HfN(100) surface step HfNCl(a) → HfCl(a) + N(a) (Hf/N-terminated face) / rev-vdW-DF2 (remark: this method missed its lab check) / activation barrier from the adsorbed reactant: 3.22 eV
W-for-Al substitution at the Σ5 (310)[001] STGB of θ-CuAl2, substituting for Al 2.3 Å from the boundary plane, one solute atom per 0.91 nm² / DFT-r2SCAN (remark: not checked against measurements) / segregation energy from a substitutional site in bulk CuAl2 (negative if bound): -0.18 eV
reaction Ni(iPr-dad)2* → Ni(iPr-dad)* + iPr-dad* on Al/Ni-terminated NiAl(110) precovered with 4.9 C2H5 per nm², 1.64 nm² cell, iPr-dad: 1,4-diisopropyl-1,4-diazabutadiene / harmonic transition-state theory on r2SCAN+rVV10//rev-vdW-DF2 (remark: the same calculation in rev-vdW-DF2 missed its lab check on clean surfaces' barriers; a lower path may have been missed; may be too fast, as any rise to the separated fragments isn't counted) / log10 of the forward rate constant in s⁻¹ (200 °C): -12.6 / log10 of the forward rate constant in s⁻¹ (300 °C): -8.0 / log10 of the forward rate constant in s⁻¹ (400 °C): -4.8 / log10 of the reaction probability per collision from the gas (300 °C, if the layer doesn't block it): -21.2
a free-standing (-111) film of 6 cation layers cut from monoclinic (P21/c) Hf0.5Zr0.5O2, Hf and Zr in alternate planes, bare, doped with 2 Dy for Hf and 1 O vacancy per 44 Å² cell, dopants in the second cation layer / one-shot HSE06 on r2SCAN+rVV10 orbitals and geometries (remark: not checked against measurements; includes a move of the O vacancy to the surface) / solution energy (taking up bixbyite Dy2O3 and giving off monoclinic HfO2): 0.211 eV per Dy
substitutional C_Si near the interface of SiO2 on a Si3N4 substrate, 1.8 Å into the amorphous SiO2 from interface 2, at a site bonded to 1 N + 3 O / DFT-HSE06 (remark: one site in one model; a metastable level; includes a wider rearrangement of the stack; its depth differs with its charge; this method missed its lab check; includes rebonding) / mass-weighted displacement ΔQ between the charge states (-1/-2): 18.0 amu^½ Å
gas-phase conversion of Sn(CH3)3(NH2) to Sn(CH3)2(NH2)2 via protonolysis by NH3 with release of CH4 / PBE0-D3(BJ)//ωB97X-D3(BJ) / reaction enthalpy at 298 K: -22.6 kJ/mol
Sb_4 adsorbed on the (2×2) O(hcp)/Ru(0001) surface at 0.25 ML O coverage, lowest heaped or upright form / r2SCAN+rVV10 (remark: the slab's magnetism may be an artefact) / shortest Sb-Sb distance within the cluster: 2.75 Å / shortest distance to a surface Ru atom: 2.57 Å / net Bader charge on the cluster: 0.88 e / net Hirshfeld spin moment on the cluster: 0.0 μB / adhesion energy against the free cluster frozen in this shape (positive if bound): 7.86 eV
As2GaIn, PKA on the Ga sublattice, CuAu-ordered zinc blende structure, bonded to 4 As, 144-atom cell at 0 K, kicked about 3° off [100], 51° from pointing at a bonded neighbour, on a line that passes 1.9 Å from the As atom 4.5 Å ahead / r2SCAN molecular dynamics / farthest excursion of the struck atom (after a recoil of 17.2 eV): 5.90 Å
bulk BP (F-43m) in which Si substitutes for 6.25% of the B (N_Si = 2.7×10²¹ cm⁻³), periodic array of neutral dopants, at the undoped r2SCAN lattice / DFT-r2SCAN (remark: not checked against measurements) / change from spin-orbit coupling in the Fermi level's depth in the band (undoped host with as many electrons in rigid bands): 0.000 eV
amorphous In-Ga-Zn oxide (In:Ga:Zn = 1:1:2), Zn atom (with a share of the trapped electrons; neighbours O at 1.95, 2.02 and 2.10 Å; nearest metal In at 2.69 Å; 1.61 Å from the defect) at an O vacancy (charge 0; the missing O was bonded to 2 In and 2 Zn; nearest metals Zn at 1.6 Å, In at 1.9 Å, In at 2.4 Å, Zn at 2.6 Å and Ga at 3.3 Å) / DFT-r2SCAN (remark: such values missed their lab check; a learned potential made the glass; the sign means little, as η is near 1) / quadrupole coupling C_Q of ⁶⁷Zn: -14.6 MHz / field-gradient asymmetry η: 0.89
aqueous cleavage of the Si-O bond of Si(C3H7)(OH)2-OSiH3 (a cluster model of a low-k film or a silane's monolayer) by water (helped by H3PO4), 3 further explicit waters, etchant at 1 mol/L, associative path / ωB97M-V/C-PCM//B3LYP-D4 (remark: this method missed its lab check) / Gibbs energy of the product complex relative to the separated reactants (25 °C): 28.9 kJ/mol
β-Si3N4(0001) with surface densities of 6.0 nm⁻² for NH2 and 6.0 nm⁻² for NH, loss peak (mostly the N-H stretch of hydrogen-bonded NH2 bonded to Hf and Si; the lower in wavenumber of 2 such) in the infrared difference spectrum (after less before, reacting groups only, field normal to the surface, 20 cm-1 line width) of the step N-HfCl2(NH2)* + NH3 → N-HfCl(NH2)2* + HCl (earlier: HfCl4 binds at N-H and loses Cl as HCl, then NH3 replaces the grafted group's Cl with NH2, releasing HCl), 1.5 nm² cell / r2SCAN+rVV10 (remark: not checked against measurements; the product may have lower forms) / infrared intensity lost (per cell, as that of one line of the same height): 11 km/mol